{"formula": "a-In–Ga–Zn–O with cation ratio In:Ga:Zn = 1:3:2", "case": "In atom (neighbours O at 2.09, 2.10, 2.12, 2.20 and 2.33 Å; nearest metal Zn at 2.90 Å; 4.74 Å from the defect) at an O vacancy (charge +1; the missing O was bonded to 2 Ga and 1 Zn; nearest metals Ga at 1.6 Å, Zn at 1.9 Å, Ga at 2.5 Å, Ga at 3.0 Å and In at 3.5 Å)", "xc": "HSE06 on r2SCAN geometries", "remark": "not checked against measurements; a learned potential made the glass; it may ionize in a larger cell; this method's Ga and In couplings were 30 to 70% too small in two measured radicals; the isotropic part lacks core polarization; this form is never the stable one in HSE06", "a_iso(¹¹⁵In) [MHz]": 338, "weakest principal hyperfine coupling to the indium-115 nucleus [MHz]": 332, "¹¹⁵In A-tensor principal value (middle by absolute value) [MHz]": 333, "principal hyperfine parameter A_ii of ¹¹⁵In (largest in magnitude) [MHz]": 348}
{"formula": "amorphous In-Zn oxide (In:Zn = 1:2)", "case": "In atom (neighbours O at 2.06, 2.09, 2.10, 2.10 and 2.32 Å; nearest metal Zn at 2.85 Å; 2.62 Å from the defect) at interstitial H (charge 0; as H on metal; nearest metals Zn at 2.2 Å, In at 2.5 Å, In at 2.6 Å, In at 2.9 Å and Zn at 3.0 Å)", "xc": "HSE06 on r2SCAN geometries", "remark": "a learned potential made the glass; the structure isn't a minimum in HSE06; this method's Ga and In couplings were 30 to 70% too small in two measured radicals; the isotropic part lacks core polarization; this form is never the stable one in HSE06", "a_iso(¹¹⁵In) [MHz]": -68.5, "weakest principal hyperfine coupling to the indium-115 nucleus [MHz]": -67.8, "¹¹⁵In A-tensor principal value (middle by absolute value) [MHz]": -68.4, "principal hyperfine parameter A_ii of ¹¹⁵In (largest in magnitude) [MHz]": -69.4}